Q: What does LAK with a full core hole on r2SCAN geometries give for an O atom (neighbours Ga at 1.86 Å (which has 4 O), Zn at 1.99 Å (4 O), In at 2.24 Å (5 O)) in amorphous In-Ga-Zn oxide (In:Ga:Zn = 1:2:1) (defect-free, quenched sample 3, 1 eV broadening, energy scale calibrated to ZnO's measured peak) (remark: such values missed their lab check; a learned potential made the glass)?
A: The O K-edge absorption onset at a cross section of 0.25 Mb is 531.91 eV, the center of gravity of the O K-edge absorption from 528 to 548 eV is 538.04 eV, the E_peak (O K-edge XAS, peak 1 of 2) is 534.3 eV and the O K-edge XAS peak position (peak 2 of 2) is 538.2 eV.

Task: estimate the LAK with a full core hole on r2SCAN geometries result for an O atom (neighbours Ga at 1.84 Å (which has 4 O), Zn at 1.99 Å (4 O), Zn at 2.05 Å (4 O), Zn at 2.10 Å (4 O)) in InGaZnO4 quenched into the amorphous state at 3 K ps⁻¹ (pristine structure from quench run 3, 1 eV line broadening, absolute energy scale set by the measured peak of ZnO) (remark: such values missed their lab check; a learned potential made the glass).
Answer: O K-edge absorption onset at a cross section of 0.25 Mb 532.63 eV, center of gravity of the O K-edge absorption from 528 to 548 eV 538.47 eV, E_peak (O K-edge XAS, peak 1 of 3) 534.6 eV, O K-edge XAS peak position (peak 2 of 3) 536.7 eV and E_peak (O K-edge absorption, peak 3 of 3) 542.6 eV

Task: estimate the r2SCAN with half a core hole result for an O atom (neighbours Ga at 1.93 Å (which has 4 O), Zn at 1.98 Å (4 O), Zn at 1.99 Å (5 O), In at 2.17 Å (6 O); 2.52 Å from the defect) at an O vacancy (charge 0; the missing O was bonded to 1 In, 1 Ga and 2 Zn; nearest metals Zn at 1.5 Å, Ga at 1.7 Å, In at 1.9 Å, Zn at 2.6 Å and Zn at 3.6 Å) in amorphous multicomponent oxide with In, Ga and Zn cations in a mole ratio of 2:1:2 (spectrum broadened by 1 eV, photon energies calibrated using the experimental ZnO peak) (remark: such values missed their lab check; a learned potential made the glass).
Answer: O K-edge absorption onset at a cross section of 0.25 Mb 531.78 eV, center of gravity of the O K-edge absorption from 528 to 548 eV 539.08 eV, E_peak (O K-edge XAS, peak 1 of 3) 535.4 eV, O K-edge XAS peak position (peak 2 of 3) 538.2 eV and E_peak (O K-edge absorption, peak 3 of 3) 542.3 eV

Task: estimate the LAK with a full core hole on r2SCAN geometries result for an O atom (neighbours Zn at 1.83 Å (which has 3 O), In at 2.09 Å (5 O), In at 2.11 Å (6 O); 2.98 Å from the defect) at an O vacancy (charge +2; the missing O was bonded to 2 In and 2 Zn; nearest metals Zn at 1.9 Å, In at 2.2 Å, In at 2.3 Å, Zn at 2.5 Å and In at 3.6 Å) in amorphous In-Ga-Zn oxide (In:Ga:Zn = 3:1:2) (1 eV broadening, energy scale calibrated to ZnO's measured peak) (remark: such values missed their lab check; a learned potential made the glass).
Answer: O K-edge absorption onset at a cross section of 0.25 Mb 531.69 eV, center of gravity of the O K-edge absorption from 528 to 548 eV 538.46 eV, E_peak (O K-edge XAS, peak 1 of 5) 533.3 eV, O K-edge XAS peak position (peak 2 of 5) 537.8 eV, E_peak (O K-edge absorption, peak 3 of 5) 540.0 eV and oxygen K-edge absorption peak energy (4th of 5 peaks) 542.8 eV

Task: estimate the LAK with a full core hole on r2SCAN geometries result for an O atom (neighbours Ga at 1.94 Å (which has 5 O), Ga at 2.00 Å (5 O), In at 2.18 Å (5 O), In at 2.22 Å (6 O)) in amorphous multicomponent oxide with In, Ga and Zn cations in a mole ratio of 4:2:3 (pristine structure from quench run 1, 1 eV line broadening, absolute energy scale set by the measured peak of ZnO) (remark: such values missed their lab check; a learned potential made the glass).
Answer: O K-edge absorption onset at a cross section of 0.25 Mb 532.21 eV, center of gravity of the O K-edge absorption from 528 to 548 eV 538.92 eV, E_peak (O K-edge XAS, peak 1 of 4) 534.0 eV, O K-edge XAS peak position (peak 2 of 4) 537.8 eV, E_peak (O K-edge absorption, peak 3 of 4) 541.1 eV and oxygen K-edge absorption peak energy (4th of 4 peaks) 547.1 eV

Q: What does LAK with a full core hole on r2SCAN geometries give for an O atom (neighbours Ga at 1.93 Å (which has 5 O), Zn at 2.04 Å (4 O), Zn at 2.08 Å (5 O), In at 2.21 Å (6 O)) in amorphous multicomponent oxide with In, Ga and Zn cations in a mole ratio of 5:1:3 (pristine structure from quench run 3, 1 eV line broadening, absolute energy scale set by the measured peak of ZnO) (remark: such values missed their lab check; a learned potential made the glass)?
A: The O K-edge absorption onset at a cross section of 0.25 Mb is 531.65 eV, the center of gravity of the O K-edge absorption from 528 to 548 eV is 538.78 eV, the E_peak (O K-edge XAS, peak 1 of 4) is 533.7 eV, the O K-edge XAS peak position (peak 2 of 4) is 537.1 eV, the E_peak (O K-edge absorption, peak 3 of 4) is 541.3 eV and the oxygen K-edge absorption peak energy (4th of 4 peaks) is 546.7 eV.

Task: estimate the LAK with a full core hole on r2SCAN geometries result for an O atom (neighbours Zn at 2.03 Å (which has 4 O), In at 2.09 Å (5 O), In at 2.19 Å (6 O), In at 2.27 Å (6 O)) in amorphous ternary oxide containing indium and zinc in a mole ratio of 1 to 1 (pristine structure from quench run 1, 1 eV line broadening, absolute energy scale set by the measured peak of ZnO) (remark: such values missed their lab check; a learned potential made the glass).
Answer: O K-edge absorption onset at a cross section of 0.25 Mb 531.60 eV, center of gravity of the O K-edge absorption from 528 to 548 eV 538.19 eV, E_peak (O K-edge XAS, peak 1 of 3) 533.7 eV, O K-edge XAS peak position (peak 2 of 3) 536.1 eV and E_peak (O K-edge absorption, peak 3 of 3) 538.6 eV

Task: estimate the LAK with a full core hole on r2SCAN geometries result for an O atom (neighbours Ga at 1.81 Å (which has 3 O), Ga at 1.90 Å (4 O), Zn at 2.09 Å (4 O); 2.7 Å from the defect) at an O vacancy (charge +2; the missing O was bonded to 2 Ga and 1 Zn; nearest metals Ga at 2.3 Å, Zn at 2.7 Å, Ga at 3.2 Å, Ga at 3.4 Å and Zn at 3.5 Å) in amorphous In-Ga-Zn oxide (In:Ga:Zn = 1:3:2) (1 eV broadening, energy scale calibrated to ZnO's measured peak) (remark: such values missed their lab check; a learned potential made the glass).
Answer: O K-edge absorption onset at a cross section of 0.25 Mb 531.23 eV, center of gravity of the O K-edge absorption from 528 to 548 eV 538.18 eV, E_peak (O K-edge XAS, peak 1 of 3) 531.6 eV, O K-edge XAS peak position (peak 2 of 3) 535.3 eV and E_peak (O K-edge absorption, peak 3 of 3) 545.0 eV

Q: What does r2SCAN with a full core hole give for an O atom (neighbours In at 2.11 Å (which has 6 O), In at 2.12 Å (5 O), In at 2.25 Å (5 O), In at 2.26 Å (6 O)) in amorphous ternary oxide containing indium and gallium in a mole ratio of 3 to 1 (pristine structure from quench run 1, 1 eV line broadening, absolute energy scale set by the measured peak of ZnO) (remark: such values missed their lab check; a learned potential made the glass)?
A: The O K-edge absorption onset at a cross section of 0.25 Mb is 531.46 eV, the center of gravity of the O K-edge absorption from 528 to 548 eV is 538.43 eV, the E_peak (O K-edge XAS, peak 1 of 4) is 533.2 eV, the O K-edge XAS peak position (peak 2 of 4) is 538.3 eV, the E_peak (O K-edge absorption, peak 3 of 4) is 541.5 eV and the oxygen K-edge absorption peak energy (4th of 4 peaks) is 547.0 eV.

Q: What does LAK with a full core hole on r2SCAN geometries give for an O atom (of a hydroxyl; neighbours Zn at 1.99 Å (which has 5 O), Ga at 2.07 Å (5 O), In at 2.24 Å (6 O); H at 1.025 Å; 1.03 Å from the defect) at interstitial H (charge +1; as a hydroxyl; nearest metals Zn at 2.3 Å, In at 2.6 Å, Ga at 2.7 Å, In at 2.7 Å and In at 2.9 Å) in amorphous multicomponent oxide with In, Ga and Zn cations in a mole ratio of 4:1:1 (spectrum broadened by 1 eV, photon energies calibrated using the experimental ZnO peak) (remark: such values missed their lab check; a learned potential made the glass; includes a lasting rearrangement of the glass)?
A: The O K-edge absorption onset at a cross section of 0.25 Mb is 533.30 eV, the center of gravity of the O K-edge absorption from 528 to 548 eV is 539.95 eV, the E_peak (O K-edge XAS, peak 1 of 2) is 534.4 eV and the O K-edge XAS peak position (peak 2 of 2) is 540.7 eV.

Q: What does r2SCAN with half a core hole give for an O atom (of a hydroxyl; neighbours Zn at 2.04 Å (which has 5 O), Zn at 2.10 Å (4 O), In at 2.32 Å (6 O); H at 0.970 Å; 0.97 Å from the defect) at interstitial H (charge +1; as a hydroxyl; nearest metals Zn at 2.4 Å, Zn at 2.4 Å, Zn at 2.4 Å, In at 2.5 Å and In at 2.7 Å) in amorphous ternary oxide containing indium and zinc in a mole ratio of 1 to 3 (spectrum broadened by 1 eV, photon energies calibrated using the experimental ZnO peak) (remark: such values missed their lab check; a learned potential made the glass)?
A: The O K-edge absorption onset at a cross section of 0.25 Mb is 533.61 eV, the center of gravity of the O K-edge absorption from 528 to 548 eV is 539.83 eV, the E_peak (O K-edge XAS, peak 1 of 2) is 538.1 eV and the O K-edge XAS peak position (peak 2 of 2) is 540.1 eV.

Q: What does r2SCAN with half a core hole give for an O atom (neighbours Ga at 1.82 Å (which has 4 O), In at 2.23 Å (6 O), In at 2.24 Å (5 O), Zn at 2.44 Å (5 O)) in amorphous multicomponent oxide with In, Ga and Zn cations in a mole ratio of 2:1:1 (pristine structure from quench run 2, 1 eV line broadening, absolute energy scale set by the measured peak of ZnO) (remark: such values missed their lab check; a learned potential made the glass)?
A: The O K-edge absorption onset at a cross section of 0.25 Mb is 531.61 eV, the center of gravity of the O K-edge absorption from 528 to 548 eV is 538.34 eV, the E_peak (O K-edge XAS, peak 1 of 2) is 534.5 eV and the O K-edge XAS peak position (peak 2 of 2) is 539.7 eV.

Task: estimate the LAK with a full core hole on r2SCAN geometries result for an O atom (neighbours Zn at 2.01 Å (which has 4 O), Zn at 2.08 Å (5 O), Zn at 2.11 Å (4 O), In at 2.23 Å (6 O)) in amorphous multicomponent oxide with In, Ga and Zn cations in a mole ratio of 1:3:6 (pristine structure from quench run 2, 1 eV line broadening, absolute energy scale set by the measured peak of ZnO) (remark: such values missed their lab check; a learned potential made the glass).
Answer: O K-edge absorption onset at a cross section of 0.25 Mb 531.44 eV, center of gravity of the O K-edge absorption from 528 to 548 eV 538.60 eV, E_peak (O K-edge XAS, peak 1 of 2) 533.6 eV and O K-edge XAS peak position (peak 2 of 2) 542.5 eV

Q: What does r2SCAN with a full core hole give for an O atom (neighbours Zn at 1.96 Å (which has 4 O), In at 2.06 Å (5 O), Zn at 2.07 Å (5 O), Zn at 2.24 Å (5 O)) in amorphous multicomponent oxide with In, Ga and Zn cations in a mole ratio of 1:1:4 (pristine structure from quench run 3, 1 eV line broadening, absolute energy scale set by the measured peak of ZnO) (remark: such values missed their lab check; a learned potential made the glass)?
A: The O K-edge absorption onset at a cross section of 0.25 Mb is 531.33 eV, the center of gravity of the O K-edge absorption from 528 to 548 eV is 538.26 eV, the E_peak (O K-edge XAS, peak 1 of 2) is 534.0 eV and the O K-edge XAS peak position (peak 2 of 2) is 539.4 eV.

Task: estimate the LAK with a full core hole on r2SCAN geometries result for an O atom (neighbours In at 2.13 Å (which has 6 O), In at 2.15 Å (5 O), In at 2.18 Å (6 O), In at 2.43 Å (5 O); 3.04 Å from the defect) at an O vacancy (charge +2; the missing O was bonded to 3 In; nearest metals In at 2.1 Å, In at 2.5 Å, In at 3.3 Å, In at 3.4 Å and In at 3.5 Å) in In2O3 (amorphous) (spectrum broadened by 1 eV, photon energies calibrated using the experimental ZnO peak) (remark: such values missed their lab check; a learned potential made the glass; includes a lasting rearrangement of the glass).
Answer: O K-edge absorption onset at a cross section of 0.25 Mb 530.81 eV, center of gravity of the O K-edge absorption from 528 to 548 eV 538.14 eV, E_peak (O K-edge XAS, peak 1 of 3) 533.2 eV, O K-edge XAS peak position (peak 2 of 3) 538.1 eV and E_peak (O K-edge absorption, peak 3 of 3) 546.4 eV

Task: estimate the r2SCAN with half a core hole result for an O atom (neighbours Zn at 1.94 Å (which has 4 O), Zn at 1.97 Å (4 O), Zn at 1.99 Å (4 O), In at 2.25 Å (6 O)) in amorphous multicomponent oxide with In, Ga and Zn cations in a mole ratio of 1:1:2 (pristine structure from quench run 3, 1 eV line broadening, absolute energy scale set by the measured peak of ZnO) (remark: such values missed their lab check; a learned potential made the glass).
Answer: O K-edge absorption onset at a cross section of 0.25 Mb 532.00 eV, center of gravity of the O K-edge absorption from 528 to 548 eV 538.88 eV, E_peak (O K-edge XAS, peak 1 of 3) 535.1 eV, O K-edge XAS peak position (peak 2 of 3) 537.4 eV and E_peak (O K-edge absorption, peak 3 of 3) 545.4 eV

Task: estimate the r2SCAN with a full core hole result for an O atom (neighbours Ga at 1.86 Å (which has 4 O), Zn at 1.99 Å (4 O), Zn at 1.99 Å (4 O), In at 2.24 Å (6 O)) in amorphous multicomponent oxide with In, Ga and Zn cations in a mole ratio of 5:1:6 (pristine structure from quench run 3, 1 eV line broadening, absolute energy scale set by the measured peak of ZnO) (remark: such values missed their lab check; a learned potential made the glass).
Answer: O K-edge absorption onset at a cross section of 0.25 Mb 532.17 eV, center of gravity of the O K-edge absorption from 528 to 548 eV 538.84 eV, E_peak (O K-edge XAS, peak 1 of 3) 533.7 eV, O K-edge XAS peak position (peak 2 of 3) 537.5 eV and E_peak (O K-edge absorption, peak 3 of 3) 544.1 eV

Task: estimate the r2SCAN with half a core hole result for an O atom (neighbours Ga at 1.80 Å (which has 4 O), Zn at 2.06 Å (5 O), In at 2.09 Å (6 O)) in amorphous In-Ga-Zn oxide (In:Ga:Zn = 2:2:1) (defect-free, quenched sample 4, 1 eV broadening, energy scale calibrated to ZnO's measured peak) (remark: such values missed their lab check; a learned potential made the glass).
Answer: O K-edge absorption onset at a cross section of 0.25 Mb 531.72 eV, center of gravity of the O K-edge absorption from 528 to 548 eV 539.06 eV, E_peak (O K-edge XAS, peak 1 of 3) 534.1 eV, O K-edge XAS peak position (peak 2 of 3) 539.6 eV and E_peak (O K-edge absorption, peak 3 of 3) 544.3 eV

Task: estimate the r2SCAN with a full core hole result for an O atom (neighbours Ga at 1.82 Å (which has 4 O), Ga at 1.91 Å (5 O), Ga at 1.93 Å (5 O); 2.64 Å from the defect) at an O vacancy (charge +2; the missing O was bonded to 3 Ga; nearest metals Ga at 2.6 Å, Ga at 2.8 Å, Ga at 2.8 Å, Ga at 3.0 Å and Ga at 3.2 Å) in Ga2O3 (amorphous) (spectrum broadened by 1 eV, photon energies calibrated using the experimental ZnO peak) (remark: such values missed their lab check; a learned potential made the glass).
Answer: O K-edge absorption onset at a cross section of 0.25 Mb 532.73 eV, center of gravity of the O K-edge absorption from 528 to 548 eV 538.94 eV, E_peak (O K-edge XAS, peak 1 of 3) 534.7 eV, O K-edge XAS peak position (peak 2 of 3) 538.4 eV and E_peak (O K-edge absorption, peak 3 of 3) 544.8 eV

Q: What does r2SCAN with a full core hole give for an O atom (neighbours Ga at 1.86 Å (which has 4 O), In at 2.23 Å (6 O), In at 2.31 Å (5 O), In at 2.31 Å (6 O)) in amorphous ternary oxide containing indium and gallium in a mole ratio of 1 to 1 (pristine structure from quench run 3, 1 eV line broadening, absolute energy scale set by the measured peak of ZnO) (remark: such values missed their lab check; a learned potential made the glass)?
A: The O K-edge absorption onset at a cross section of 0.25 Mb is 531.87 eV, the center of gravity of the O K-edge absorption from 528 to 548 eV is 538.14 eV, the E_peak (O K-edge XAS, peak 1 of 3) is 533.8 eV, the O K-edge XAS peak position (peak 2 of 3) is 536.8 eV and the E_peak (O K-edge absorption, peak 3 of 3) is 539.5 eV.